Simulation summary

Task: estimate the r2SCAN result for CaY2Pd (Cmcm).
Answer: N(E$_F$) 0.87 per eV per atom

Q: What does r2SCAN give for O$_6$Rb$_3$Tb$_2$Y (C2/m)?
A: The E(VB) − E(VB−1) is 0.00 eV.